formula & case & theory & remark & result \\
\hline
HCOOH* dissociation to CHOH* + O* on CH$_2$CHCH$_2$/Mo(110) with 2.7 CH$_2$CHCH$_2$ species/nm² & periodic surface cell of 1.12 square nanometres & rev-vdW-DF2 & this method missed its lab check on clean surfaces' barriers & activation energy (E$_a$) relative to the adsorbed reactant state 0.43 eV; coverage-induced shift of the transition-state energy from its clean-surface value, both relative to the gas phase 0.24 eV \\
reaction Cu(dmap)2* → Cu(CH3N(CH3)CH2C(CH3)O)(dmap)* + H* on Al-terminated θ-CuAl2(001) precovered with 16.4 H per nm² & 1.83 nm² cell, dmap: 1-dimethylamino-2-propoxide & optB88-vdW//rev-vdW-DF2 & the same calculation in rev-vdW-DF2 missed its lab check on clean surfaces' barriers; the surface itself rearranges; a bond is so stretched that an adsorbate may be little more than its pieces; the layer rearranges into a higher form than its reference, and a lower one may exist; an adsorbed state may be short-lived; it may split as it lands; the saddle has no imaginary mode on a rigid slab; may include a further rebuilding of the surface & activation energy (E$_a$) relative to the adsorbed reactant state 1.94 eV \\
RhO(CH$_2$CHCHCH$_2$)* dissociation to Rh(CH$_2$CHCHCH$_2$)* + O* at the (100) surface of rhodium & - & rev-vdW-DF2 & this method missed its lab check & activation energy (E$_a$) relative to the adsorbed reactant state 0.21 eV \\
the reaction SiH3CH3* → CH3* + SiH3* on Si-terminated IrSi(011) (axes b < a < c) precovered with 8.9 CH3 per nm² & 1.57 nm² cell & r2SCAN+rVV10//rev-vdW-DF2 & the same calculation in rev-vdW-DF2 missed its lab check on clean surfaces' barriers; the layer rearranges into a lower form than its reference; the layer has a lower arrangement that the search missed; the barrier may be too high, as the path starts above the reactants' lowest state; counts from the reactant's rearranged layer; the top may be too high, as its layer is in a higher form than the reactant's; the barrier may be too low, as DFT didn't follow the whole path & activation energy (E$_a$) relative to the adsorbed reactant state 2.94 eV \\